We ran r²SCAN on KBa23Bi15O64S in R3m and found that its volume is 18.4 Å3/atom.
We ran r²SCAN on Mn2Pd in I4/mmm and found that its largest atom-resolved magnetic moment is 3.97 μ_B, its saturation magnetic polarisation Js is 0.00 T, its magnitude of the spin polarization at the Fermi level is 0.00 % and its energy advantage of parallel spin alignment over the best alternative arrangement is -269 meV per magnetic atom.
When HfZrTiN3 in P3112 is calculated with r²SCAN, the volume is 11.2 Å3/atom.
We ran r²SCAN on InLa5N4 in P6_3/mmc and found that its modulus of elasticity in shear is 42 GPa and its E is 108 GPa.
When RuSn7Zr24O64 in P-43m is calculated with HSE06, the calculated fundamental gap including spin–orbit effects is 3.65 eV.
We ran r²SCAN on ordered LiBa0.5Sr0.5Sb in P-3m1 and found that its volume is 30.1 Å3/atom.
We ran HSE06 on ThTaN3 in Pnma and found that its calculated minimum vertical gap between the valence and conduction bands is 1.53 eV and its calculated fundamental gap including spin–orbit effects is 1.43 eV.
When Hf5RbN6 in P-6m2 is calculated with r²SCAN, the surface area fraction of the dominant form on the equilibrium crystal shape is 78 % and the elongation of the equilibrium morphology is 1.
We ran r²SCAN on AlGa4Mg4CsTe12 in P1 and found that its calculated energy gap is 1.94 eV.
When U2V2O17Se2 in P-1 is calculated with G0W0 from r2SCAN, the calculated Eg^G₀W₀ is 4.14 eV.
We ran HSE06 on Tm2GeO5 in P2_1/c (remark: 4f levels left out) and found that its calculated minimum vertical gap between the valence and conduction bands is 5.66 eV.
When FeCo4Ni5 in Cmmm is calculated with r²SCAN, the largest atom-resolved magnetic moment is 3.16 μ_B, the saturation magnetic polarisation Js is 1.52 T, the magnitude of the spin polarization at the Fermi level is 66 % and the energy advantage of parallel spin alignment over the best alternative arrangement is 76 meV per magnetic atom.
When AgBe4Au7O16 in C2/m is calculated with r2SCAN+rVV10, the modulus of elasticity in shear is 54 GPa and the E is 142 GPa.
When Ru3Sc4SrSb in P4/nmm is calculated with r²SCAN, the volume is 21.0 Å3/atom.
We ran PBEsol on TcLiP in P4/nmm and found that its total magnetic moment per atom is 0.00 μB/atom.
When Rh5CuIn4Ga2 in Pmmn is calculated with r2SCAN+rVV10, the total magnetic moment per atom is 0.00 μB/atom.
When TiLaSbO6 in P312 is calculated with r²SCAN, the calculated density is 5.48 g/cm3, the signed distance to the hull of all other phases (positive above) is 8 meV/atom and the E_coh per atom is 5.98 eV/atom.
When strontium sulfate (SrSO4) in P2_1/c is calculated with HSE06, the calculated energy gap is 8.02 eV.
When Sn2AgTe3 in P4/mmm is calculated with r²SCAN, the calculated energy gap is 0.00 eV.
We ran r²SCAN on Pd2RuCo3 in P-3m1 and found that its calculated density is 10.59 g/cm3, its signed distance to the hull of all other phases (positive above) is 99 meV/atom, its E_coh per atom is 4.69 eV/atom and its total density of states (TDOS) at EF is 0.85 per eV per atom.
When molybdenum monocarbide (MoC) in Immm is calculated with PBEsol, the volume is 10.3 Å3/atom.
When In3Pt5 in Pbam is calculated with r²SCAN, the volume is 16.9 Å3/atom.
When Zn2SrP2 in P-3m1 is calculated with LAK, the formation energy from the elements is -0.85 eV/atom.
When SiAsSe in P2/m is calculated with r2SCAN+rVV10, the volume is 25.5 Å3/atom.